DFT results

rev-vdW-DF2//r2SCAN+rVV10 predicts that the etch step (*Si)SiBr3 + Br(g) → *Si• + SiBr4(g) (Br• breaking the last Si-Si back bond) on Si(111) with one H on each top Si atom (surface unit cell of 1.15 nm²) (remark: not checked against measurements; its electronic state is in doubt) has an E$_{des}$ of the gaseous product of 0.39 eV.
RPBE//r2SCAN+rVV10 gives the reaction CH3* + H* → CH4(g) (recombinative desorption) at the two atoms of the upper terrace's last dimer (Si-CH3 and Ge-H) on otherwise clean Si(001)-2×1 with rebonded SB steps (4.73 nm² cell) (remark: not checked against measurements; a structure isn't fully relaxed; its electronic state is in doubt; other bonds change too; the steps were kept buckled, though a level form with spins is lower in some methods) a product desorption energy of -0.34 eV.
r2SCAN+rVV10 gives the etch step *Al + *NH2 + HF(g) → *Al-F + NH3(g) (HF turning NH2 into NH3) on (0001)-oriented AlN whose top aluminum layer is 75% NH$_{2}$-capped and 25% NH$_{3}$-capped (1.00 nm² supercell) (remark: not checked against measurements; includes a rearrangement after desorption; the polar slab has an unscreened field) a desorption energy of the gas-phase product of -1.13 eV.
HSE06-D3(BJ)//r2SCAN+rVV10 predicts that the etch step (*O)2SiF2 + HF(g) + HF(g) → (*O)SiF3 + *OH + HF(g) (HF breaking the Si-O back bond, with a second HF as the proton's relay) on α-quartz SiO2(0001) with 9.7 geminal silanols per nm² (1.44 nm² cell) (remark: not checked against measurements; a better way to the gas may need less) has an E$_{des}$ of the gaseous product of 0.32 eV.
ωB97M-V//r2SCAN+rVV10 with a CCSD(T) cluster correction predicts that the reaction GeH4(g) + Cl* → GeH3* + HCl(g) (exchange with a surface group; the two bonds swap partners) at a surface Ge atom on chlorine-passivated germanium (110) surface (surface cell area 1.36 nm²) (remark: not checked against measurements; a state may be no true minimum; includes a rearrangement after desorption; includes the strain of a crowded layer) has a product desorption energy of -2.18 eV.
RPBE//r2SCAN+rVV10 predicts that the etch step (*N)2(*NH)Si(NH2) + H2O(g) → (*N)2(*NH)Si(OH) + NH3(g) (H2O replacing NH2) on a-Si$_{3}$N$_{4}$ with 4.3 NH$_{2}$/nm² and 4.3 NH/nm² (Si site with initial Si-N bond lengths of 1.71, 1.71, 1.81 and 1.85 Å, cleavage of the 1.71 Å bond, 1.16 nm² surface cell) (remark: not checked against measurements; a better way to the gas may need less; its edge-sharing tetrahedra may be unusually reactive; one patch of a glass that a learned potential made; one site of one small amorphous model; other bonds change too; the surface is metastable, as it has a lower form) has a desorption energy of the gas-phase product of 0.17 eV.
rev-vdW-DF2//r2SCAN+rVV10 gives the etch step *Mo + *OH + HCl(g) → *Mo-Cl + H2O(g) (HCl turning OH into H2O; once the site has reacted with 1 HCl) on Mo(110), with half a layer of O in threefold hollows (2×1) (surface unit cell of 1.12 nm²) (remark: not checked against measurements; a better way to the gas may need less) an E$_{des}$ of the gaseous product of 0.70 eV.
rev-vdW-DF2//r2SCAN+rVV10 predicts that the reaction O-H* + WF6 → O-WF5* + HF (first ligand exchange) on hydroxylated monoclinic HfO2(001), with 7.6 bridging OH per nm² (1.06 nm² cell) (remark: not checked against measurements; includes a rearrangement after desorption; other bonds change too) has a gaseous product desorption energy of -0.95 eV.
r2SCAN+rVV10 predicts that the etch step *RuO3 + *Cl → RuO3Cl(g) (the Ru is an adatom, and takes Cl from the terrace) on Ru(0001) with 4.0 Cl per nm² on its terrace (1.01 nm² cell) (remark: not checked against measurements; a structure isn't fully relaxed; the open-shell product is less sure) has a desorption energy of the gas-phase product from its most stable adsorbed configuration found of 5.93 eV.
ωB97M-V//r2SCAN+rVV10 predicts that the reaction O-H* + ZrCp(NMe2)3 → O-Zr(C5H5)(NMe2)2* + HNMe2 (first ligand exchange) on hydroxylated α-Al$_{2}$O$_{3}$(0001) surface (15.3 bridging OH nm⁻²) (surface cell area 1.37 nm²) (remark: not checked against measurements; includes a rearrangement after desorption) has a product desorption energy of -0.38 eV.
RPBE//r2SCAN+rVV10 predicts that the etch step *OH + *OH → *O + H2O(g) (H2O forming from OH and a neighbouring OH; once the site has reacted with 2 HF) on bare tetragonal SrTiO3(001), SrO-ended (1.21 nm² cell) (remark: not checked against measurements; a better way to the gas may need less) has an E$_{des}$ of the gaseous product of 0.59 eV.
ωB97M-V//r2SCAN+rVV10 predicts that the reaction NH3(g) + CH3* → NH2* + CH4(g) (exchange with a surface group; the molecule's H atom bonds to the surface group's C atom, and the rest of the molecule stays on the surface) at a surface Ga atom on otherwise H-passivated GaN(0001) slab in which one Sc replaces the nearest like top-layer atom not bonded to the reactive site (θ_H = 0.75 ML, neighbouring Ga site occupied by H, cell area 1.05 nm²) (remark: not checked against measurements; includes a rearrangement after desorption; the surface rearranged as it relaxed) has a product desorption energy of -0.09 eV.
HSE06-D3(BJ)//r2SCAN+rVV10 predicts that the reaction CH3* + H* → CH4(g) (recombinative desorption) at two neighbouring top atoms (Ga-CH3 and Ga-H) on otherwise H-passivated GaN(0001) slab in which one Mg replaces the nearest like top-layer atom not bonded to the reactive site (fractional H surface coverage 0.75, slab supercell with 1.05 nm² surface area per side) (remark: not checked against measurements; the surface rearranged as it relaxed) has a product desorption energy of 0.34 eV.
rev-vdW-DF2//r2SCAN+rVV10 predicts that the etch step *OH + *OH → *O + H2O(g) (H2O forming from OH and a neighbouring OH; once the site has reacted with 2 HCl) on pristine wurtzite ZnO(10-10) (surface unit cell of 1.34 nm²) (remark: not checked against measurements; a better way to the gas may need less) has an E$_{des}$ of the gaseous product of 1.19 eV.
rev-vdW-DF2//r2SCAN+rVV10 predicts that the etch step *NbOF2 + *F → NbOF3(g) (the Nb is an adatom, and takes F from the terrace) on Nb(110) with 0.8×10¹⁴ cm⁻² F adsorbed on the terrace (surface unit cell of 1.23 nm²) (remark: not checked against measurements) has a desorption energy of the gas-phase product from its most stable adsorbed configuration found of 3.02 eV.
RPBE//r2SCAN+rVV10 gives the etch step *Ga + *NH2 + HF(g) → *Ga-F + NH3(g) (HF turning NH2 into NH3; once the site has reacted with 1 HF) on (10-10) surface of GaN with one OH bonded to each outermost gallium atom and one H to each outermost nitrogen atom (0.99 nm² supercell) (remark: not checked against measurements; a better way to the gas may need less) a desorption energy of the gas-phase product of -0.44 eV.